Relaxed structures from a DFT study of Al substituting for Ta at the (11-22) twin boundary in WC-type TaN

They can include metastable forms and reference structures, such as a clean host or a free molecule. Learned potentials proposed many of the starting structures, and made any amorphous part.

A periodic cell (1 Al, 104 N and 103 Ta atoms), relaxed in r2SCAN with the first 24 atoms held:
208
Lattice="5.0862 8.2328 0 -5.0862 8.2328 0 0 0 28.5734" pbc="T T T"
Ta 1.896 4.995 0.975
N -2.253 6.936 1.042
N 2.833 6.936 1.042
Ta -3.19 9.112 0.975
Ta 1.896 9.111 0.975
N -2.253 11.053 1.042
N 2.833 11.053 1.042
Ta 1.896 13.228 0.975
Ta -0.49 1.99 1.966
Ta -0.49 6.106 1.966
Ta -0.49 10.223 1.966
Ta -0.49 14.339 1.966
Ta 0.49 4.048 26.608
Ta -4.596 8.164 26.608
Ta 0.49 8.165 26.608
Ta 0.49 12.281 26.608
N -2.832 4.878 27.531
N 2.254 4.878 27.531
N -2.832 8.995 27.531
N 2.254 8.995 27.531
Ta -1.896 7.053 27.599
Ta 3.19 7.053 27.599
Ta -1.896 11.17 27.599
Ta 3.19 11.17 27.599
N 0.36 3.987 2.119
N -4.726 8.104 2.12
N 0.36 8.103 2.119
N 0.36 12.22 2.119
N -2.206 5.042 3.001
N 2.88 5.042 3.001
Ta -3.061 7.109 3.024
Ta 2.026 7.108 3.025
N -2.206 9.158 3
N 2.88 9.158 3.001
Ta -3.061 11.226 3.025
Ta 2.025 11.225 3.025
N 0.321 2.004 4.046
Ta -0.506 4.068 4.048
N 0.322 6.12 4.045
Ta -0.506 8.185 4.047
Ta 4.58 8.185 4.048
N 0.321 10.237 4.045
Ta -0.506 12.302 4.048
N 0.321 14.354 4.046
Ta -3.053 5.11 5.082
Ta 2.034 5.11 5.083
N -2.211 7.165 5.08
N 2.876 7.164 5.083
Ta -3.053 9.228 5.082
Ta 2.034 9.227 5.083
N -2.211 11.282 5.082
N 2.876 11.28 5.082
Ta -0.517 2.046 6.109
N 0.332 4.102 6.107
Ta -0.516 6.161 6.106
N -4.755 8.219 6.108
N 0.334 8.218 6.104
Ta -0.516 10.281 6.106
N 0.331 12.336 6.108
Ta -0.517 14.396 6.11
N -2.213 5.152 7.134
N 2.873 5.153 7.143
Ta -3.063 7.212 7.133
Ta 2.027 7.21 7.139
N -2.212 9.272 7.13
N 2.875 9.269 7.137
Ta -3.063 11.327 7.138
Ta 2.024 11.328 7.136
N 0.327 2.087 8.167
Ta -0.519 4.141 8.166
N 0.333 6.2 8.161
Ta -0.516 8.26 8.154
Ta 4.567 8.261 8.171
N 0.33 10.323 8.16
Ta -0.521 12.378 8.168
N 0.325 14.438 8.168
Ta -3.069 5.2 9.185
Ta 2.023 5.185 9.203
N -2.221 7.255 9.176
N 2.869 7.255 9.194
Ta -3.048 9.309 9.189
Ta 2.028 9.312 9.191
N -2.218 11.372 9.198
N 2.867 11.373 9.193
Ta -0.52 2.121 10.239
N 0.316 4.176 10.218
Ta -0.524 6.249 10.205
N -4.761 8.306 10.242
N 0.317 8.307 10.217
Ta -0.521 10.349 10.212
N 0.304 12.428 10.234
Ta -0.517 14.482 10.239
N -2.256 5.28 11.235
Ta 2.002 7.325 11.249
N -2.168 9.359 11.158
Ta 1.993 11.435 11.25
N 2.855 5.253 11.301
Ta -3.053 7.327 11.253
N 2.863 9.365 11.29
Ta -3.065 11.385 11.269
N 0.324 6.342 12.135
N 0.287 2.188 12.169
N 0.315 10.433 12.158
N 0.349 14.589 12.177
Ta -0.566 4.261 12.251
Ta -0.582 8.311 12.302
Ta 4.535 8.277 12.333
Ta -0.527 12.413 12.319
N -2.239 7.331 13.203
N 2.774 7.497 13.238
N 2.79 11.607 13.232
Ta -3.175 5.337 13.311
Ta 1.844 5.37 13.303
Ta 1.849 9.448 13.319
N -2.295 11.656 13.288
Al 0.868 2.702 13.836
Ta -1.805 3.242 15.237
Ta -1.921 7.45 15.198
N 2.236 5.449 15.323
N -2.812 5.455 15.311
Ta 3.198 7.373 15.256
N 2.284 9.532 15.333
Ta -1.921 11.385 15.296
N -2.751 9.458 15.399
Ta 0.58 2.067 16.328
Ta 0.496 6.253 16.263
Ta 0.524 10.332 16.267
Ta 0.489 14.463 16.261
N -0.332 4.26 16.407
N 4.741 8.323 16.438
N -0.337 8.353 16.42
N -0.359 12.461 16.41
Ta 3.063 5.238 17.306
Ta -2.019 5.252 17.301
N -2.876 7.3 17.306
N 2.219 7.303 17.3
Ta 3.083 9.355 17.32
N -2.857 11.408 17.333
N 2.231 11.425 17.277
Ta -1.991 9.331 17.362
Ta 0.518 4.165 18.347
N -0.316 6.225 18.344
Ta 0.518 12.39 18.338
N -0.319 14.446 18.344
N -0.317 2.111 18.372
Ta -4.569 8.263 18.364
Ta 0.523 8.276 18.355
N -0.304 10.344 18.361
N -2.87 5.178 19.376
N 2.215 5.182 19.381
Ta -2.026 7.231 19.388
Ta 3.058 7.233 19.382
N -2.869 9.298 19.405
N 2.222 9.302 19.384
Ta -2.023 11.353 19.39
Ta 3.061 11.356 19.378
Ta 0.518 2.07 20.413
N -0.331 4.13 20.408
Ta 0.519 6.185 20.409
N -0.327 8.246 20.415
N 4.755 8.243 20.417
Ta 0.523 10.304 20.409
N -0.328 12.363 20.408
Ta 0.518 14.413 20.408
Ta -2.025 5.139 21.436
Ta 3.061 5.14 21.438
N -2.874 7.196 21.442
N 2.212 7.198 21.438
Ta -2.024 9.255 21.441
Ta 3.062 9.256 21.438
N -2.874 11.315 21.442
N 2.214 11.315 21.437
N -0.333 2.033 22.469
Ta 0.516 4.094 22.467
N -0.333 6.15 22.468
Ta -4.571 8.208 22.468
Ta 0.517 8.21 22.467
N -0.332 10.267 22.469
Ta 0.516 12.326 22.466
N -0.333 14.382 22.468
N -2.876 5.098 23.492
N 2.21 5.098 23.493
Ta -2.034 7.159 23.492
Ta 3.052 7.16 23.492
N -2.876 9.214 23.494
N 2.211 9.215 23.493
Ta -2.034 11.277 23.493
Ta 3.053 11.277 23.492
Ta 0.506 2.005 24.527
N -0.321 4.057 24.529
Ta 0.506 6.121 24.526
N -0.321 8.173 24.529
N 4.765 8.173 24.529
Ta 0.506 10.238 24.526
N -0.321 12.289 24.529
Ta 0.506 14.353 24.526
Ta -2.025 5.047 25.549
Ta 3.061 5.047 25.549
Ta -2.025 9.163 25.55
Ta 3.061 9.163 25.549
N -2.881 7.096 25.575
N 2.206 7.096 25.574
N -2.881 11.213 25.575
N 2.206 11.213 25.574
N -0.36 1.927 26.455
N -0.36 6.044 26.455
N -0.36 10.16 26.455
N -0.36 14.277 26.455

A periodic cell (104 N and 104 Ta atoms), relaxed in r2SCAN with the first 24 atoms held:
208
Lattice="5.0862 8.2328 0 -5.0862 8.2328 0 0 0 28.5734" pbc="T T T"
Ta 1.896 4.995 0.975
N -2.253 6.936 1.042
N 2.833 6.936 1.042
Ta -3.19 9.112 0.975
Ta 1.896 9.111 0.975
N -2.253 11.053 1.042
N 2.833 11.053 1.042
Ta 1.896 13.228 0.975
Ta -0.49 1.99 1.966
Ta -0.49 6.106 1.966
Ta -0.49 10.223 1.966
Ta -0.49 14.339 1.966
Ta 0.49 4.048 26.608
Ta -4.596 8.164 26.608
Ta 0.49 8.165 26.608
Ta 0.49 12.281 26.608
N -2.832 4.878 27.531
N 2.254 4.878 27.531
N -2.832 8.995 27.531
N 2.254 8.995 27.531
Ta -1.896 7.053 27.599
Ta 3.19 7.053 27.599
Ta -1.896 11.17 27.599
Ta 3.19 11.17 27.599
N 0.362 3.986 2.122
N -4.724 8.102 2.122
N 0.362 8.102 2.122
N 0.362 12.219 2.122
N -2.203 5.04 3.004
N 2.883 5.04 3.004
Ta -3.058 7.107 3.027
Ta 2.028 7.107 3.027
N -2.203 9.157 3.004
N 2.883 9.157 3.004
Ta -3.058 11.224 3.027
Ta 2.028 11.223 3.027
N 0.326 2.001 4.05
Ta -0.501 4.066 4.052
N 0.326 6.118 4.05
Ta -0.501 8.182 4.052
Ta 4.585 8.182 4.051
N 0.326 10.234 4.05
Ta -0.501 12.299 4.052
N 0.326 14.351 4.05
Ta -3.046 5.107 5.087
Ta 2.04 5.107 5.087
N -2.204 7.161 5.087
N 2.882 7.161 5.087
Ta -3.046 9.223 5.087
Ta 2.04 9.223 5.087
N -2.204 11.277 5.087
N 2.882 11.277 5.087
Ta -0.508 2.041 6.114
N 0.341 4.097 6.114
Ta -0.508 6.158 6.114
N -4.745 8.214 6.114
N 0.341 8.214 6.114
Ta -0.508 10.274 6.114
N 0.341 12.33 6.114
Ta -0.508 14.39 6.113
N -2.202 5.147 7.143
N 2.884 5.147 7.143
Ta -3.051 7.205 7.143
Ta 2.035 7.205 7.143
N -2.202 9.263 7.143
N 2.884 9.263 7.143
Ta -3.051 11.321 7.143
Ta 2.035 11.321 7.143
N 0.341 2.08 8.173
Ta -0.508 4.136 8.173
N 0.341 6.196 8.173
Ta -0.508 8.252 8.173
Ta 4.578 8.252 8.173
N 0.341 10.312 8.173
Ta -0.508 12.369 8.173
N 0.341 14.429 8.173
Ta -3.046 5.187 9.199
Ta 2.04 5.186 9.199
N -2.204 7.249 9.199
N 2.882 7.249 9.199
Ta -3.046 9.303 9.199
Ta 2.04 9.303 9.199
N -2.204 11.365 9.199
N 2.882 11.365 9.199
Ta -0.501 2.111 10.235
N 0.326 4.176 10.236
Ta -0.501 6.227 10.235
N -4.76 8.292 10.236
N 0.326 8.292 10.236
Ta -0.501 10.343 10.235
N 0.326 12.408 10.236
Ta -0.501 14.46 10.235
N -2.202 5.252 11.282
N 2.884 5.253 11.282
Ta -3.059 7.302 11.259
Ta 2.027 7.302 11.259
N -2.202 9.369 11.282
N 2.884 9.369 11.282
Ta -3.059 11.419 11.259
Ta 2.027 11.419 11.259
N 0.362 2.19 12.166
N 0.362 6.307 12.166
N 0.362 10.423 12.166
N 0.362 14.539 12.165
Ta -0.491 4.187 12.321
Ta -0.491 8.303 12.321
Ta 4.595 8.303 12.321
Ta -0.491 12.42 12.321
N -2.254 7.471 13.245
N 2.832 7.471 13.245
N -2.254 11.587 13.245
N 2.832 11.587 13.245
Ta -3.186 5.298 13.31
Ta 1.9 5.298 13.31
Ta -3.186 9.415 13.31
Ta 1.9 9.415 13.31
Ta -1.9 3.24 15.263
N -2.833 5.412 15.329
N 2.253 5.412 15.329
Ta -1.9 7.356 15.263
Ta 3.187 7.356 15.263
N -2.833 9.529 15.329
N 2.253 9.529 15.329
Ta -1.9 11.473 15.263
Ta 0.49 2.127 16.253
Ta 0.49 6.243 16.253
Ta 0.49 10.36 16.253
Ta 0.49 14.476 16.253
N -0.363 4.248 16.409
N -0.363 8.364 16.409
N 4.723 8.364 16.409
N -0.363 12.481 16.409
Ta -2.029 5.244 17.315
Ta 3.058 5.244 17.315
N -2.884 7.31 17.291
N 2.202 7.31 17.291
Ta -2.029 9.36 17.315
Ta 3.057 9.36 17.315
N -2.884 11.427 17.292
N 2.202 11.426 17.292
N -0.327 2.116 18.338
Ta 0.5 4.168 18.339
N -0.327 6.233 18.338
Ta -4.586 8.285 18.339
Ta 0.5 8.285 18.339
N -0.327 10.349 18.338
Ta 0.5 12.401 18.339
N -0.327 14.466 18.338
N -2.883 5.19 19.375
N 2.203 5.19 19.375
Ta -2.041 7.244 19.375
Ta 3.045 7.244 19.375
N -2.883 9.307 19.375
N 2.203 9.306 19.375
Ta -2.041 11.36 19.375
Ta 3.045 11.36 19.375
Ta 0.507 2.077 20.401
N -0.341 4.137 20.401
Ta 0.507 6.193 20.401
N -0.341 8.254 20.401
N 4.745 8.254 20.401
Ta 0.507 10.31 20.401
N -0.341 12.37 20.401
Ta 0.507 14.426 20.401
Ta -2.035 5.146 21.431
Ta 3.051 5.146 21.431
N -2.885 7.204 21.431
N 2.202 7.204 21.431
Ta -2.035 9.263 21.431
Ta 3.051 9.262 21.431
N -2.885 11.321 21.431
N 2.202 11.321 21.431
N -0.341 2.038 22.46
Ta 0.507 4.099 22.461
N -0.341 6.155 22.46
Ta -4.579 8.215 22.46
Ta 0.507 8.215 22.46
N -0.341 10.271 22.46
Ta 0.507 12.332 22.46
N -0.341 14.388 22.46
N -2.883 5.102 23.487
N 2.204 5.102 23.487
Ta -2.041 7.164 23.487
Ta 3.046 7.164 23.487
N -2.883 9.219 23.487
N 2.204 9.219 23.487
Ta -2.041 11.281 23.487
Ta 3.046 11.281 23.487
Ta 0.501 2.008 24.522
N -0.327 4.059 24.524
Ta 0.501 6.124 24.522
N -0.327 8.176 24.524
N 4.76 8.176 24.524
Ta 0.501 10.241 24.522
N -0.327 12.292 24.524
Ta 0.501 14.357 24.522
Ta -2.028 5.049 25.547
Ta 3.058 5.049 25.547
Ta -2.028 9.165 25.547
Ta 3.058 9.165 25.547
N -2.884 7.098 25.57
N 2.202 7.098 25.57
N -2.884 11.215 25.57
N 2.203 11.215 25.57
N -0.362 1.928 26.453
N -0.362 6.044 26.453
N -0.362 10.161 26.452
N -0.362 14.277 26.452

A slab (1 Al, 104 N and 103 Ta atoms), relaxed in r2SCAN with the first 24 atoms held:
208
Lattice="5.0862 8.2328 0 -5.0862 8.2328 0 0 0 39.57" pbc="T T F"
Ta 0.494 4.052 17.817
Ta -4.592 8.169 17.817
Ta 0.494 8.169 17.817
Ta 0.494 12.285 17.817
N -2.828 4.882 18.742
N 2.258 4.882 18.742
N -2.828 8.999 18.742
N 2.258 8.998 18.742
Ta -1.891 7.058 18.809
Ta 3.195 7.058 18.809
Ta -1.891 11.175 18.809
Ta 3.195 11.174 18.809
Ta 1.895 5 20.758
N -2.254 6.94 20.825
N 2.832 6.94 20.825
Ta -3.191 9.116 20.758
Ta 1.895 9.116 20.758
N -2.254 11.057 20.825
N 2.832 11.057 20.825
Ta 1.895 13.233 20.758
Ta -0.491 1.994 21.75
Ta -0.491 6.11 21.75
Ta -0.491 10.227 21.75
Ta -0.491 14.343 21.75
N -2.824 5.482 6.502
N 2.262 5.482 6.502
Ta -1.985 7.275 6.524
Ta 3.101 7.275 6.524
N -2.824 9.599 6.502
N 2.262 9.599 6.502
Ta -1.985 11.392 6.524
Ta 3.101 11.391 6.524
Ta 0.474 2.142 7.467
Ta 0.474 6.258 7.467
Ta 0.474 10.374 7.467
Ta 0.474 14.491 7.467
N -0.374 4.224 7.602
N -0.374 8.34 7.602
N 4.712 8.341 7.602
N -0.374 12.457 7.602
Ta -2.036 5.251 8.522
Ta 3.05 5.251 8.522
N -2.864 7.316 8.509
N 2.222 7.316 8.509
Ta -2.036 9.367 8.522
Ta 3.05 9.367 8.522
N -2.864 11.432 8.509
N 2.222 11.432 8.509
N -0.323 2.122 9.543
Ta 0.505 4.173 9.544
N -0.323 6.238 9.543
Ta -4.582 8.29 9.544
Ta 0.505 8.29 9.544
N -0.323 10.354 9.543
Ta 0.505 12.406 9.544
N -0.323 14.471 9.543
N -2.875 5.197 10.587
N 2.211 5.197 10.587
Ta -2.035 7.247 10.588
Ta 3.051 7.247 10.588
N -2.875 9.313 10.587
N 2.211 9.313 10.587
Ta -2.035 11.363 10.588
Ta 3.051 11.363 10.588
Ta 0.512 2.082 11.607
N -0.337 4.143 11.61
Ta 0.513 6.199 11.607
N -0.337 8.26 11.61
N 4.749 8.26 11.61
Ta 0.512 10.315 11.607
N -0.337 12.376 11.61
Ta 0.512 14.431 11.607
Ta -2.031 5.151 12.64
Ta 3.056 5.151 12.64
N -2.88 7.209 12.643
N 2.206 7.209 12.643
Ta -2.031 9.267 12.64
Ta 3.056 9.267 12.64
N -2.88 11.325 12.643
N 2.206 11.325 12.643
N -0.336 2.043 13.67
Ta 0.512 4.104 13.669
N -0.336 6.16 13.67
Ta -4.575 8.22 13.669
Ta 0.512 8.22 13.669
N -0.336 10.276 13.67
Ta 0.512 12.337 13.669
N -0.336 14.392 13.67
N -2.878 5.107 14.697
N 2.208 5.107 14.697
Ta -2.036 7.169 14.697
Ta 3.05 7.169 14.696
N -2.878 9.223 14.697
N 2.208 9.223 14.697
Ta -2.036 11.286 14.696
Ta 3.05 11.286 14.697
Ta 0.505 2.012 15.731
N -0.322 4.064 15.734
Ta 0.505 6.129 15.731
N -0.322 8.18 15.734
N 4.764 8.181 15.733
Ta 0.505 10.245 15.731
N -0.322 12.297 15.733
Ta 0.505 14.362 15.731
Ta -2.024 5.053 16.756
Ta 3.062 5.053 16.756
N -2.879 7.103 16.781
N 2.207 7.103 16.781
Ta -2.024 9.17 16.756
Ta 3.062 9.17 16.756
N -2.879 11.219 16.78
N 2.207 11.219 16.781
N -0.358 1.932 17.662
N -0.358 6.049 17.662
N -0.358 10.165 17.662
N -0.358 14.282 17.662
N 0.361 3.99 21.905
N -4.725 8.107 21.905
N 0.361 8.107 21.905
N 0.361 12.223 21.905
N -2.204 5.045 22.785
N 2.882 5.045 22.786
Ta -3.059 7.112 22.811
Ta 2.027 7.111 22.811
N -2.204 9.162 22.786
N 2.882 9.161 22.785
Ta -3.059 11.228 22.811
Ta 2.027 11.228 22.81
N 0.325 2.007 23.833
Ta -0.502 4.071 23.836
N 0.325 6.122 23.832
Ta -0.503 8.188 23.835
Ta 4.584 8.187 23.836
N 0.324 10.24 23.832
Ta -0.503 12.304 23.836
N 0.325 14.356 23.833
Ta -3.048 5.113 24.87
Ta 2.039 5.11 24.873
N -2.205 7.166 24.869
N 2.881 7.165 24.869
Ta -3.047 9.229 24.872
Ta 2.039 9.228 24.869
N -2.206 11.283 24.871
N 2.881 11.282 24.868
Ta -0.508 2.047 25.898
N 0.34 4.101 25.896
Ta -0.51 6.162 25.897
N -4.748 8.22 25.897
N 0.339 8.218 25.892
Ta -0.511 10.281 25.898
N 0.338 12.337 25.896
Ta -0.51 14.396 25.899
N -2.203 5.153 26.921
N 2.881 5.15 26.931
Ta -3.053 7.214 26.929
Ta 2.033 7.207 26.926
N -2.204 9.271 26.927
N 2.884 9.267 26.917
Ta -3.053 11.324 26.935
Ta 2.032 11.329 26.922
N 0.335 10.321 27.949
N 0.341 2.086 27.954
Ta -0.506 4.139 27.959
N 0.344 6.196 27.954
Ta -0.513 8.257 27.952
Ta 4.577 8.259 27.959
Ta -0.512 12.376 27.963
N 0.337 14.439 27.96
Ta -3.051 5.195 28.976
Ta 2.037 5.178 28.997
N -2.212 7.254 28.974
N 2.876 7.254 28.968
Ta -3.037 9.311 29.001
Ta 2.031 9.309 28.964
N -2.215 11.37 29.01
N 2.88 11.372 28.968
Ta -0.499 2.122 30.019
N 0.348 4.17 30.03
Ta -0.507 6.232 30.011
N -4.766 8.306 30.045
N 0.316 8.301 30.007
Ta -0.512 10.348 30.02
N 0.327 12.423 30.002
Ta -0.504 14.477 30.035
N -2.217 5.249 31.038
N 2.849 5.282 31.045
Ta 2.02 7.332 31.008
N -2.159 9.358 30.993
N 2.846 9.382 31.041
Ta 2.033 11.422 31.021
Ta -3.05 7.321 31.064
Ta -3.05 11.379 31.146
N 0.366 6.311 31.923
N 0.283 2.237 31.957
N 0.365 10.407 31.962
N 0.373 14.5 31.982
Ta -0.476 4.159 32.109
Ta -0.542 8.288 32.09
Ta 4.569 8.328 32.09
Ta -0.461 12.424 32.102
Ta -3.062 5.193 33.018
Ta 1.96 5.386 33.039
N -2.147 7.308 33.027
N 2.777 7.527 33.041
Ta 1.95 9.352 33.014
N 2.831 11.623 33.044
N -2.067 12.038 33.208
Al -3.468 8.407 33.707

A slab (1 Al, 104 N and 103 Ta atoms), relaxed in r2SCAN with the first 24 atoms held:
208
Lattice="5.0862 8.2328 0 -5.0862 8.2328 0 0 0 39.57" pbc="T T F"
Ta 0.494 4.052 17.817
Ta -4.592 8.169 17.817
Ta 0.494 8.169 17.817
Ta 0.494 12.285 17.817
N -2.828 4.882 18.742
N 2.258 4.882 18.742
N -2.828 8.999 18.742
N 2.258 8.998 18.742
Ta -1.891 7.058 18.809
Ta 3.195 7.058 18.809
Ta -1.891 11.175 18.809
Ta 3.195 11.174 18.809
Ta 1.895 5 20.758
N -2.254 6.94 20.825
N 2.832 6.94 20.825
Ta -3.191 9.116 20.758
Ta 1.895 9.116 20.758
N -2.254 11.057 20.825
N 2.832 11.057 20.825
Ta 1.895 13.233 20.758
Ta -0.491 1.994 21.75
Ta -0.491 6.11 21.75
Ta -0.491 10.227 21.75
Ta -0.491 14.343 21.75
N -2.824 5.482 6.502
N 2.262 5.482 6.502
Ta -1.985 7.275 6.524
Ta 3.101 7.275 6.524
N -2.824 9.599 6.502
N 2.262 9.599 6.502
Ta -1.985 11.391 6.524
Ta 3.101 11.391 6.524
Ta 0.474 2.142 7.467
Ta 0.474 6.258 7.467
Ta 0.474 10.374 7.467
Ta 0.474 14.491 7.467
N -0.374 4.224 7.602
N -0.374 8.34 7.602
N 4.712 8.34 7.602
N -0.374 12.457 7.602
Ta -2.036 5.251 8.522
Ta 3.05 5.251 8.522
N -2.864 7.316 8.509
N 2.222 7.316 8.509
Ta -2.036 9.367 8.522
Ta 3.05 9.367 8.522
N -2.864 11.432 8.509
N 2.222 11.432 8.509
N -0.323 2.122 9.543
Ta 0.505 4.173 9.544
N -0.323 6.238 9.543
Ta -4.581 8.29 9.544
Ta 0.505 8.29 9.544
N -0.323 10.354 9.543
Ta 0.505 12.406 9.544
N -0.323 14.471 9.543
N -2.875 5.197 10.587
N 2.211 5.197 10.587
Ta -2.035 7.247 10.588
Ta 3.051 7.247 10.588
N -2.875 9.313 10.587
N 2.211 9.313 10.587
Ta -2.035 11.363 10.588
Ta 3.051 11.363 10.588
Ta 0.513 2.082 11.607
N -0.337 4.143 11.61
Ta 0.513 6.199 11.607
N -0.337 8.26 11.61
N 4.75 8.26 11.61
Ta 0.513 10.315 11.607
N -0.337 12.376 11.61
Ta 0.513 14.431 11.607
Ta -2.03 5.151 12.64
Ta 3.056 5.151 12.64
N -2.88 7.209 12.643
N 2.206 7.209 12.643
Ta -2.03 9.267 12.64
Ta 3.056 9.267 12.64
N -2.88 11.325 12.643
N 2.206 11.325 12.643
N -0.336 2.043 13.67
Ta 0.512 4.104 13.669
N -0.336 6.159 13.67
Ta -4.574 8.22 13.669
Ta 0.512 8.22 13.669
N -0.336 10.276 13.67
Ta 0.512 12.337 13.669
N -0.336 14.392 13.67
N -2.878 5.107 14.697
N 2.208 5.107 14.697
Ta -2.036 7.169 14.697
Ta 3.05 7.169 14.697
N -2.878 9.223 14.697
N 2.208 9.223 14.697
Ta -2.036 11.286 14.696
Ta 3.05 11.286 14.697
Ta 0.505 2.013 15.731
N -0.322 4.064 15.734
Ta 0.505 6.129 15.731
N -0.322 8.18 15.734
N 4.764 8.18 15.733
Ta 0.505 10.245 15.731
N -0.322 12.297 15.734
Ta 0.505 14.362 15.731
Ta -2.024 5.053 16.756
Ta 3.062 5.053 16.756
N -2.879 7.103 16.781
N 2.207 7.103 16.781
Ta -2.024 9.17 16.756
Ta 3.062 9.17 16.756
N -2.879 11.219 16.78
N 2.207 11.219 16.781
N -0.358 1.932 17.662
N -0.358 6.049 17.662
N -0.357 10.165 17.662
N -0.357 14.282 17.662
N 0.361 3.99 21.905
N -4.725 8.107 21.905
N 0.361 8.107 21.905
N 0.361 12.223 21.906
N -2.204 5.045 22.786
N 2.883 5.045 22.786
Ta -3.059 7.111 22.811
Ta 2.027 7.111 22.811
N -2.204 9.161 22.786
N 2.882 9.161 22.786
Ta -3.059 11.228 22.811
Ta 2.027 11.228 22.811
N 0.325 2.007 23.833
Ta -0.502 4.071 23.835
N 0.325 6.123 23.831
Ta -0.502 8.188 23.835
Ta 4.584 8.187 23.836
N 0.325 10.24 23.833
Ta -0.502 12.304 23.837
N 0.325 14.355 23.833
Ta -3.048 5.112 24.872
Ta 2.039 5.111 24.871
N -2.207 7.166 24.869
N 2.882 7.164 24.868
Ta -3.048 9.229 24.871
Ta 2.039 9.229 24.87
N -2.205 11.282 24.869
N 2.881 11.283 24.87
Ta -0.51 2.048 25.898
N 0.339 4.102 25.898
Ta -0.509 6.163 25.896
N -4.748 8.219 25.896
N 0.34 8.22 25.891
Ta -0.51 10.28 25.899
N 0.338 12.335 25.903
Ta -0.509 14.394 25.901
N 2.886 5.148 26.928
N -2.203 5.154 26.925
Ta -3.054 7.211 26.925
Ta 2.036 7.208 26.922
N -2.206 9.272 26.918
N 2.882 9.271 26.92
Ta -3.051 11.327 26.928
Ta 2.035 11.328 26.928
N 0.336 6.197 27.948
N 0.335 2.089 27.957
Ta -0.511 4.148 27.962
Ta -0.503 8.26 27.953
Ta 4.574 8.258 27.96
N 0.337 10.316 27.964
Ta -0.511 12.364 27.973
N 0.337 14.431 27.958
Ta -3.045 5.202 28.983
Ta 2.03 5.198 28.984
N -2.202 7.258 28.991
N 2.878 7.259 28.983
Ta -3.057 9.313 28.979
Ta 2.028 9.303 28.971
N -2.202 11.366 28.981
N 2.882 11.381 28.971
N 0.374 8.289 29.913
Ta -0.51 2.117 30.024
N 0.318 4.19 30.021
Ta -0.481 6.268 30.035
N -4.77 8.297 30.023
N 0.327 12.418 30.019
Ta -0.506 14.473 30.02
Ta -0.502 10.297 30.077
Ta -3.045 7.327 31.05
N -2.308 9.431 31.014
Ta -3.058 11.436 31.02
Ta 2.053 11.443 31.035
N -2.2 5.279 31.063
N 2.868 5.27 31.062
Ta 1.995 7.34 31.051
N 2.851 9.391 31.064
N 0.38 2.161 31.99
N 0.389 6.198 31.971
N 0.405 10.508 31.97
N 0.383 14.54 31.95
Ta -0.464 4.181 32.118
Ta 4.574 8.293 32.112
Ta -0.449 12.445 32.094
Ta -3.048 9.381 32.942
Ta -3.057 5.231 33.046
Ta 2.017 5.195 33.047
Al -0.381 7.573 33.047
N 2.827 7.563 33.022
Ta 1.818 9.41 32.998
N -2.252 11.617 33.049
N -2.288 7.482 33.08
N 2.805 11.633 33.065
